Calculated properties

Mn3N (P-6m2), (11-20) surface, 3.8 Å film
functional: DFT-PBEsol
remark: doubtful
WF: 4.07 eV

(110)-oriented CrIrGa₂ surface (Fm3̄m, cubic), 10.7 Å film
functional: DFT-r2SCAN
WF: 4.80 eV

(110)-oriented HfPd₂Ag surface (P4/mmm, tetragonal), 9.6 Å film
functional: N12
WF: 4.05 eV

Co2Pt6Ni (Fmmm), (010) surface, 16.8 Å film
functional: DFT-PBEsol
WF: 5.54 eV

(112̄0)-oriented MnFe₂Ni surface (P3m1, trigonal), 7.3 Å film
functional: DFT-r2SCAN
WF: 3.95 eV

(001)-oriented SrCa₃Rh surface (P1̄, triclinic), 7.0 Å film
functional: DFT-r2SCAN
WF: 2.61 eV

OsAl, slab cut parallel to the (110) plane, about 11 Å thick, with Fe for the outermost Os
functional: DFT-r2SCAN
WF: 4.72 eV

WMoGe4, (110) film, about 9 Å thick, with Ta for the outermost Mo
functional: HSE12
WF: 4.15 eV

(110)-oriented SrLa₅In₄ surface (P4/mmm, tetragonal), 8.3 Å film
functional: optPBE-vdW
WF: 3.24 eV

(101)-oriented TaCo₄Al₅ surface (P4/mmm, tetragonal), 11.1 Å film
functional: r2SCAN-L
WF: 4.00 eV

(101̄0)-oriented NbMoCo₄ surface (P3̄m1, trigonal), 12.1 Å film
functional: DFT-PBEsol
WF: 4.37 eV

(100)-oriented SrAuCuGe₂ surface (I4̄m2, tetragonal), 8.7 Å film
functional: DFT-HSE06
WF: 4.01 eV

titanium monosilicide (TiSi) (Cmmm, orthorhombic), (100)-oriented surface, 9.0 Å film
functional: DFT-PBEsol
WF: 3.96 eV

BaIrNiAs2 (I-4m2), (100) surface, 10.0 Å film
functional: DFT-HSE06
WF: 3.49 eV

Sc2Pt2In (P4/mbm), (100) surface, 11.3 Å film
functional: BEEF-vdW
WF: 3.67 eV

(100)-oriented BaAg₃In surface (I4mm, tetragonal), 5.0 Å film
functional: r2SCAN+SOC
WF: 3.25 eV